LAK gives ZnGa₂SnN₄ (Pm) an electron effective mass of 0.13 m_e.
sX-LDA predicts that Sb2Se2S (R3m) has an electron effective mass of 0.23 m_e.
hybrid DFT (HSE06) predicts that SnMgSeTe (P6₃mc) has an electron effective mass of 0.33 m_e.
rVV10 predicts that C₄H₈N₂O₂Se (P-1) (uniaxial strain ∥ [010]: -3%) (remark: doubtful) has an electron effective mass of 3.40 m_e.
DFT (PBEsol) gives KLiZn₃O₄ (Cm) (ε_biax = +1.5% in the (001) plane, all other strains zero) an electron effective mass of 0.28 m_e.
DFT-LDA gives low cristobalite (silicon(IV) oxide) an electron effective mass of 0.53 m_e. In experiments on SiO2 (amorphous), the electron mass is 0.5 m_e (film, tunnelling effective mass, thermally grown thin oxide, Fowler-Nordheim tunnelling).
mBEEF predicts that Cs₆RbKHg₄P₄ (Cm) has an electron effective mass of 1.10 m_e.
HSE06+D3(BJ) predicts that C₆H₁₄P₄O₄Te₂ (P-1) has an electron effective mass of 0.80 m_e.
rev-vdW-DF2 predicts that carbon bisulfide (CS₂) (Cmce) (2 GPa) (remark: doubtful) has an electron effective mass of 1.03 m_e.
GLLB-SC gives Mg₂HgZnS₄ (I-42m) (sheared by +0.75% between the [100] and [001] axes) an electron effective mass of 0.24 m_e.
DFT (r2SCAN) predicts that Ba2InSbO6 (P4/mmm) has an electron effective mass of 0.25 m_e.
DFT (PBEsol) gives ZnGaF5 (Immm) an electron effective mass of 0.42 m_e.
DFT (r2SCAN) predicts that Na₃AuTe₂ (I4₁32) (uniaxial strain ∥ [111]: +3.6%) has an electron effective mass of 0.27 m_e.
r²SCAN+D3(BJ) predicts that SiP₂O₆F₂ (P-3) ((0001) plane strained biaxially by +1.5%) has an electron effective mass of 0.54 m_e.
r²SCAN+D3(BJ) gives NbSI₂ (C2) (remark: doubtful) an electron effective mass of 0.57 m_e.
LDA+U gives TiGeO₄ (Cm) (remark: doubtful) an electron effective mass of 2.40 m_e.
HSE06+D3 gives C₆H₈B₂O₄ (P-1) (ε_biax = +2.4% in the (010) plane, all other strains zero) an electron effective mass of 1.72 m_e.
DFT (r2SCAN) predicts that Ca₂BiNbO₆ (C2/m) (uniaxial strain ∥ [010]: -2%) (remark: doubtful) has an electron effective mass of 0.50 m_e.
LAK gives Cs₃SbO₄ (Imm2) an electron effective mass of 0.42 m_e.
DFT (PBEsol) gives Cu₆V₂S₄TeSe₃ (Cm) (remark: doubtful) an electron effective mass of 1.46 m_e.
DFT-LDA predicts that orthorhombic germanium(II) sulfide (remark: doubtful) has an electron effective mass of 0.28 m_e.
vdW-DF2 gives chalcopyrite-type zinc germanium diphosphide ((110) plane strained biaxially by -0.5%) an electron effective mass of 0.04 m_e.
BEEF-vdW gives C5P4 (R3c) an electron effective mass of 2.24 m_e.
DFT (PBEsol) predicts that In₃Ga₄P₆As (Cm) has an electron effective mass of 0.07 m_e.
hybrid DFT (HSE06) gives chalcopyrite CuGaTe2 (I-42d) an electron effective mass of 0.10 m_e.
LAK gives Ga₃Al₂P₄As (R3m) (using the In₃Al₂P₄As cell parameters) an electron effective mass of 0.11 m_e.
DFT (r2SCAN) predicts that MnCoF₆ (R-3) has an electron effective mass of 4.35 m_e.
HLE17 predicts that SrIn2SnO6 (R-3) has an electron effective mass of 0.41 m_e.
DFT (PBEsol) predicts that magnesium germanium nitride (MgGeN₂) (R-3m) has an electron effective mass of 0.39 m_e.
rev-vdW-DF2 gives Mo₃S₄Se₂ (Cm) ((001) plane strained biaxially by +3%) (remark: doubtful) an electron effective mass of 0.72 m_e.
DFT-LDA predicts that AgGaSO (Pc) (P1 order with 50% unlike pairs) has an electron effective mass of 0.15 m_e.
DFT-LDA predicts that BaCaHf₂O₆ (Fm-3m) has an electron effective mass of 0.47 m_e.